LAK on r2SCAN geometries predicts that a Ga atom (bonded to 4 O; 2.37 Å from the defect) at interstitial H (charge +1; as a hydroxyl; nearest metals Ga at 2.4 Å, Ga at 2.6 Å, Zn at 2.6 Å, Zn at 2.9 Å and Ga at 3.0 Å) in low-density amorphous InGaZnO4 (5.53 g/cm³) (remark: such values missed their lab check; a learned potential made the glass) has a ⁷¹Ga quadrupolar coupling constant C_Q of -18.6 MHz.